Simulation summary

hydroxylated monoclinic HfO2(-111), with 2.3 terminal OH and 2.3 bridging OH per nm², reaction O-H* + AlMeCl2 → O-AlCl2* + CH4 (first ligand exchange), 1.31 nm² cell / r²SCAN+rVV10 (remark: not checked against measurements) / ΔE_ads of the pre-reaction complex (negative when bound) -3.12 eV / E(separated products) − E(separated reactants) -3.65 eV / overall reaction energy at the most favourable site found (isolated reactants → isolated products) -3.77 eV / reaction energy ΔE from non-interacting reactants to adsorbed products, desorption not included -3.77 eV / gaseous product desorption energy 0.13 eV
α-cristobalite SiO2(101) with 4.9 single silanols per nm², reaction O-Ta(NMe2)2(OH)2* + H2O → O-Ta(NMe2)(OH)3* + HNMe2 (co-reactant's ligand exchange; following O-H* + Ta(NMe2)5 → O-Ta(NMe2)4* + HNMe2 and then O-Ta(NMe2)4* + H2O → O-Ta(NMe2)3(OH)* + HNMe2 and then O-Ta(NMe2)3(OH)* + H2O → O-Ta(NMe2)2(OH)2* + HNMe2; the grafted Ta is bonded to one O and one OH of the surface), 1.63 nm² cell / r²SCAN+rVV10 (remark: not checked against measurements) / ΔE_ads of the pre-reaction complex (negative when bound) -0.81 eV / E(separated products) − E(separated reactants) -0.12 eV / overall reaction energy at the most favourable site found (isolated reactants → isolated products) -0.41 eV / reaction energy ΔE from non-interacting reactants to adsorbed products, desorption not included -1.48 eV / gaseous product desorption energy 1.36 eV
polar Pca2₁ ZrO₂ containing Ga on 12.5% of cation sites together with compensating O-site vacancies on 3.12% of O sites, (001)-oriented film at 0% epitaxial strain, biaxial, one Zr₂₈Ga₄O₆₂ special quasirandom structure, uniform switching through the t-phase / HSE06 on r²SCAN+rVV10 geometries (remark: not checked against measurements; the polar phase is strongly distorted; the tetragonal structure is distorted; the reversed state isn't stable) / activation energy to reach the tetragonal phase 0.2 meV per formula unit
bare GaN(10-10), surface Ga atom (bonded to 3 N, and to Cl of the adsorbate; 0.2 Å below the adsorbate-free surface's top heavy atom) beside intact adsorbed Cl2, coverage 1.01 per nm² / r²SCAN on r²SCAN+rVV10 geometries (remark: at best metastable, as a reacted form is lower) / Bader effective charge of gallium in the ground state 1.60 e / net Bader charge of the core-ionized gallium atom, core-hole charge included 1.88 e
bare AlN(10-10), ordered monolayer of the phosphonic acid C12H24F3O3P (R-PO(OH)2 → RPO3H* + H*, R = 12,12,12-trifluorododecyl, H* on a surface anion), 3.24 molecules per nm², 1 per cell / BEEF-vdW on rev-vdW-DF2 geometries (remark: not checked against measurements; protons moved, so the layer isn't quite the equation's product) / monolayer formation energy per molecule from the uncoated substrate and the vapor (negative values favorable) -7.10 eV
aqueous [WO2(C4H4O5)(OH)]⁻, distorted octahedral, singlet, ligand bound by 1 alcohol O and 2 carboxyl O, protonated at carboxyl O; ligand, in any protonation state: L-malate / ωB97M-V/SMD//B3LYP-D4 with no outer waters / Wiberg bond order between tungsten and the ligand's alcohol oxygen 0.72 / min. WBI, W–O(ligand carboxyl) 0.13 / maximum bond order (Wiberg) between W and a coordinated carboxyl O 0.34 / lowest W–oxo Wiberg bond index 1.59 / maximum tungsten–oxo bond order (Wiberg) 1.62 / Wiberg index for the tungsten–hydroxide bond 0.78
amorphous In-Ga-Zn-O (In:Ga:Zn = 1:3:6), O atom (bonded to 1 Ga and 3 Zn; 3.95 Å from the defect) at an O vacancy with one H 4.0 Å away (charge -1; as H on metal; the missing O was bonded to 2 Ga and 2 Zn; the metals nearest to the vacant site are Ga at 1.3 Å, Zn at 1.8 Å, Zn at 2.0 Å, Zn at 3.1 Å and Ga at 3.6 Å) / r2SCAN meta-GGA (remark: such values missed their lab check; a learned potential made the glass; metals trap two of the electrons, and in HSE06 such forms are almost never as stable as charge +1; includes a lasting rearrangement of the glass) / electric quadrupole coupling constant C_Q of the O-17 nucleus -2.65 MHz / quadrupolar asymmetry 0.30
clean Cu(111) + 9.1 H/nm², recoil ejection of Cu from the surface, kick along the outward normal to Cu, 9 Cu-Cu and 2 Cu-H bonds to the surface, 0.93 Å below the highest atom, 0.66 nm² cell at 0 K / r²SCAN molecular dynamics (remark: this method missed its lab check on differences between elements' cohesive energies; it probably has to squeeze past another atom; from the kinematics of one elastic head-on hit from behind, so not a sputtering threshold) / incident He ion energy Ei at which T_max reaches the recoil threshold 23.4 eV / incident Ne ion energy Ei at which T_max reaches the recoil threshold 7.12 eV / incident Ar ion energy Ei at which T_max reaches the recoil threshold 5.50 eV / incident Kr ion energy Ei at which T_max reaches the recoil threshold 5.31 eV / incident Xe ion energy Ei at which T_max reaches the recoil threshold 5.93 eV / lowest primary electron energy able to impart the threshold recoil 134 keV
amorphous Ga-Zn oxide (Ga:Zn = 1:2), O atom (neighbours Ga at 1.85 Å (which has 4 O), Zn at 2.02 Å (4 O), Zn at 2.07 Å (4 O), Zn at 2.15 Å (5 O)), defect-free, quenched sample 3 / r2SCAN meta-GGA (remark: not checked against measurements; a learned potential made the glass) / ΔEB(O 1s, initial state) with respect to the pristine-film O average 0.28 eV
hydrolysis of the Si–O bond in the SiO₂ cluster model SiF₃-OSiH₃ by H2O in aqueous solution, microsolvated with 1 extra H2O, in neat H2O, associative (via adduct) / r²SCAN-D4/SMD//B3LYP-D4 (remark: this method missed its lab check) / ΔG‡ at 25 °C (maximum rise in G from the reactants or any prior minimum) 43.6 kJ/mol / lg(k/s⁻¹) per bond from Eyring theory in pure H2O at 25 °C 5.2
hydroxylated beta-Ga₂O₃ (010) surface with 5.8 terminal and 5.8 bridging OH groups per square nanometre, reaction O-H* + Ga(NMe2)3 → O-Ga(NMe2)2* + HNMe2 (first ligand exchange), cell cross-section 1.37 nm² parallel to the surface / r²SCAN+rVV10 / zero-point energy correction to the adsorption energy before reaction 0.09 eV
pristine Mo(110), Al atom (bonded to C and 2 Cl, and to 2 Mo of the surface) of intact adsorbed AlMeCl2, θ = 0.89 nm⁻² / r²SCAN+rVV10 (remark: at best metastable, as a reacted form is lower) / aluminum–carbon bond length 1.95 angstrom / distance from Al to its nearest bonded Cl neighbour 2.30 angstrom / longest Al–Cl bond length 2.45 angstrom / minimum Al–Mo bond distance to the substrate 2.63 angstrom / max. Al-Mo bond length (adsorbate-substrate) 2.95 angstrom / height above the topmost non-hydrogen atom of the adsorbate-free surface 2.4 angstrom
homogeneous gas-phase protolytic reaction between SiF₄ and CH₃C(O)OH producing SiF₃OC(CH₃)(O) and HF / PBE0-D3(BJ)//ωB97X-D3(BJ) (remark: the same calculation in ωB97M-V missed its lab check on activation energies; the saddle lies below the separated products; part of the path wasn't followed, so the barrier may be higher) / 298 K activation enthalpy for the singlet channel measured from the separated-reactant asymptote 31.3 kJ/mol
a shorted capacitor of tetragonal (P4mm) PbZr0.5Ti0.5O3 (001) between Ir-ended IrAl(001) electrodes, 16 cation planes thick, ending in (Zr,Ti)O2 below and PbO above, ordered alloy, CsCl-type IrAl strained to fit the film, abrupt single-domain model, polarized toward the top interface / r²SCAN+rVV10 (remark: not checked against measurements) / mean out-of-plane polar cation–anion displacement δz in the bulk crystal 0.42 angstrom
hydrogenated amorphous silicon carbide (a-SiC:H, 42 at.% H, Si₄₀C₄₄H₆₀ cell), reaction Si-H + HBr → Si-Br + H2 of one molecule with one Si-H bond, typical bond, 1.48 Å, Si bonded to 1 H, 1 C, 2 Si, leaving H bonded to 1 Si / PBE0-D3(BJ) on r²SCAN+rVV10 geometries (remark: the glass is a bond-switching model; the highest of 2 saddles; a higher saddle may lie on the way) / calculated Eg(Γ) at the transition state 2.91 eV
reaction NiCp(NO)(g) + 5 O2(g) → Ni(s) + 5 CO2(g) + 3/2 H2(g) + 1/2 N2(g) + H2O(g) / RPBE//rev-vdW-DF2 (remark: this method missed its lab check, putting depositions too far uphill) / E_elec(products) − E_elec(reactants) -22.30 eV / Gibbs free energy of reaction at 200 °C and 1 bar partial pressure of each gas -23.50 eV / Gibbs free energy of reaction at 300 °C and 1 bar partial pressure of each gas -23.72 eV / Gibbs free energy of reaction at 400 °C and 1 bar partial pressure of each gas -23.95 eV
SiH2(NHtBu)2 adsorbed on Si(100)-(2×1), with one NH2 and one H on each dimer, and every NH2 on the same side of the row, coverage 0.42 per nm², intact / RPBE-D3//r²SCAN+rVV10 (remark: not checked against measurements) / E_slab+ads − E_slab − E_ads,free -0.67 eV
trimolybdenum silicide (Mo₃Si) (space group No. 223), manganese substitutional on molybdenum (Mn_Mo) / PBEsol on r²SCAN geometries / local magnetic moment on Mn 0.43 Bohr magnetons
Ti2AlC (space group P63/mmc), Pd migration by the vacancy mechanism, on Al's site, paired with a vacancy of Al / PBEsol on r²SCAN geometries (remark: not checked against measurements) / solute–vacancy binding energy (positive = attractive) 0.18 eV
dissociation of adsorbed HCOOH into CHOH* and O* on Ru(101̄5) carrying 0.6 p-cymene per nm², 1.69 nm² cell, cymene: p-cymene / harmonic transition-state theory on optB88-vdW//rev-vdW-DF2 (remark: the same calculation in rev-vdW-DF2 missed its lab check on clean surfaces' barriers; the barrier may be far too high, as the path may not begin at the reactant's lowest pose; the search may have missed a lower arrangement of the layer; any barrier to entering the layer is left out) / log10(reaction probability per collision from the gas) at 300 °C, site blocking by the layer ignored -0.2
interface-adjacent O vacancy for o-Hf₀.₅Zr₀.₅O₂(100) on a-Al₂O₃, 5.1 Å into the amorphous Al2O3 from interface 1, at a site bonded to 3 Al, Fermi level at the VBM of orthorhombic Hf0.5Zr0.5O2, against O2 molecules / r2SCAN meta-GGA (remark: one site in one model; not checked against measurements) / formation energy of the +1 charge state 3.43 eV / formation energy of the 0 charge state 6.93 eV
ordered Mg₀.₇₅Cd₀.₂₅Te (space group No. 215), silicon substitutional on cadmium (Si_Cd), ordered phase of the alloy / r²SCAN+rVV10 with HSE06 band edges (remark: such peaks were too low in GaN) / free-to-bound emission peak (radiative hole capture, initial q = 0) 1.11 eV
reaction Ir(EtCp)(cod)* → Ir(cyclo[C(CHCH3)CHCHCHCH])(cod)* + H* on Ir(111) precovered with 3.7 CO per nm², 1.61 nm² cell, cod: 1,5-cyclooctadiene / rev-vdW-DF2 (remark: this method missed its lab check on clean surfaces' barriers; any barrier to entering the layer is left out) / transition-state level on the energy profile, with the gas-phase reactant as zero -0.80 eV
WSi2 (space group I4/mmm), free-standing 1.14 nm thick (110) film, 5 atomic layers, with 5.6 H atoms/nm² adsorbed in an ordered layer on the top face / r2SCAN meta-GGA / perpendicular offset Δz of H above the highest-lying atom of the film 1.65 angstrom / smallest H adatom–W nearest-neighbour separation 1.74 angstrom
reaction Rh(CH2CHCHCH2)(Cp)* → Rh(CH2CHCCH2)(Cp)* + H* on Rh(111) precovered with 12.7 H per nm², 1.57 nm² of surface per periodic cell / optB88-vdW//rev-vdW-DF2 (remark: the same calculation in rev-vdW-DF2 missed its lab check on clean surfaces' barriers; the barrier may be too high, as the path starts above the reactants' lowest state) / transition-state level on the energy profile, with the gas-phase reactant as zero -0.26 eV
gas-phase abstraction Cu(P(CH3)3)(acac) + CH3 → Cu(P(CH2)(CH3)2)(acac) + CH4, acac: acetylacetonate / PW6B95-D3(BJ)//ωB97X-D3(BJ) (remark: the same calculation in ωB97M-V missed its lab check on transition metals' reaction enthalpies) / molar reaction enthalpy ΔrH at T = 298 K -36.0 kJ/mol
HfZrO4 (space group Pc), Al on Hf's site next to W on Hf's site, polar orthorhombic phase, Hf and Zr in alternate (001) planes, charge -1, spin 1, about C1 symmetry, nucleus: O with 1 W at 2.06 Å, 1 Hf at 2.13 Å and 1 Zr at 2.14 Å, 2.06 Å from the atom with the most spin / r²SCAN on HSE06 geometries / ¹⁷O NQCC 2.54 MHz / Voronoi atomic spin population ρ 0.080 electrons
IGZO (InGaZnO₄) (space group No. 10), zinc-hafnium pair (Zn_Ga–Hf_In), Ga and Zn ordered in rows, charge +1, spin 1/2, on the In site with 6 O at a mean 2.19 Å, about Cs symmetry, nucleus: Zn with 5 O at 1.96 to 2.20 Å, 2.05 Å from the atom with the most spin, mean of 2 alike / HSE06 hybrid DFT / quadrupole coupling constant of ⁶⁷Zn 17.3 MHz / η_EFG 0.38 / Voronoi atomic spin population ρ -0.003 electrons / net s-electron spin within the atom's projector augmented-wave sphere -0.003 electrons / PAW-sphere p spin population of the atom -0.005 electrons / atomic d spin population ρd (PAW sphere) 0.005 electrons
amorphous In-Ga-O with In:Ga = 1:5, O atom (neighbours Ga at 1.84 Å (which has 4 O), Ga at 1.85 Å (4 O), Ga at 1.97 Å (5 O)), sample 1, generated by quenching, no defect introduced, smeared by 1 eV, energy axis anchored to the peak position measured for ZnO / r²SCAN with a full core hole (remark: not checked against measurements; a learned potential made the glass) / peak absorption cross section at the oxygen K edge (1st peak out of 2) 1.31 Mb / absolute height of the 2nd of 2 peaks in the oxygen K-edge absorption spectrum 0.70 Mb
ruthenium aluminide (RuAl) (space group No. 221), vacancy-mediated lanthanum diffusion, replacing aluminum, with an aluminum-site vacancy as its partner / RPBE on r²SCAN geometries (remark: not checked against measurements; a structure wasn't relaxed in its final electronic state; the vacancy wasn't relaxed in its final electronic state; in the lowest pair an atom of Ru has filled the Al vacancy and left its own site empty) / solute–vacancy binding energy (positive = attractive) 0.97 eV
pristine rutile SnO₂(110) surface, band of the antisymmetric Sn-O stretch of O bonded to Hf and three Sn (the higher in wavenumber of 2 such; one mode per cell) at the reacting site after the step HfCl4 → HfCl3* + Cl*, cell covering 1.3 square nanometres / r²SCAN+rVV10 (remark: not checked against measurements; the product may have lower forms; less sure, as it couples to atoms that were held) / IIR per cell (E ⊥ surface) 26 km/mol
Cl on O's site in amorphous In-Ga oxide (In:Ga = 1:2), at an O site originally bonded to Ga at 1.87 Å, Ga at 1.88 Å, Ga at 2.04 Å / r2SCAN meta-GGA (remark: a learned potential made the glass; not checked against measurements; one site in one model) / Fermi level, counted upwards from the conduction band minimum, at which the ion takes two electrons and parts into a neutral O vacancy and a distant ion (charge +1) 0.82 eV